Crystal & Space group & Method & Remark & Highest-frequency Γ mode without LO–TO splitting [cm-1] \\
\hline
SnTaGe2 & P3m1 & DFT-PBEsol & without LO-TO splitting & 293 \\